Simulation summary

| Formula | Space group | System | Functional | Remark | Result |
|---|---|---|---|---|---|
| Si | Fd-3m | substitutional Tl on the Si site at the 30° Shockley partial dislocation, Burgers vector 1/6⟨112⟩, line along ⟨110⟩, glide plane (111), core structure: glide set, with its core atoms paired along the line, one defect per 15.4 Å of line | r²SCAN | this method missed its lab check | binding energy to the dislocation (positive if they attract, Fermi level 0.14 eV above the valence band) 0.71 eV; binding energy to the dislocation (positive if they attract, Fermi level 0.73 eV above the valence band) 0.52 eV |
| GaAs | F-43m | C_Ga at the As core of the vacancy-type Frank partial, b = 1/3⟨111⟩, line direction ⟨110⟩, stacking fault on (111), lowest-energy core structure found, one defect per 16.0 Å of dislocation line | HSE06 on r²SCAN geometries | the same calculation in r2SCAN missed its lab check in Si; the clean core has a lower form, which was corrected for | binding energy to the dislocation (positive if they attract, Fermi level at mid-gap, charge 0 at the core and +1 in the bulk) 1.15 eV; binding energy to the dislocation (positive if they attract, charge +1) 1.04 eV; binding energy to the dislocation (positive if they attract, charge 0) 1.66 eV; binding energy to the dislocation (positive if they attract, charge -1) 1.84 eV |